DFT results

r2SCAN run on Hf2Cu7 (C2/m) finished: states at the Fermi level per eV per atom of its element (Hf 5d) = 1.17, states at the Fermi level per eV per atom of its element (Cu 3d) = 0.14
HSE06 run on Ca5Y7Al16Cr2Si2O48 (P1) finished: calculated band gap = 1.64 eV
r2SCAN run on V2Ni8Ge (C2/m) finished: permittivity at 633 nm (ε1) = -2.2, permittivity at 633 nm (ε2) = 34
r2SCAN+rVV10 run on SnH2F2 (P21), 119Sn Mössbauer spectrum finished: isomer shift against CaSnO3 or SnO2 (Sn) = 3.32 mm/s, quadrupole splitting (Sn) = 2.04 mm/s, field gradient Vzz (Sn) = -24.5 ×10²¹ V/m², field gradient's asymmetry (Sn) = 0.16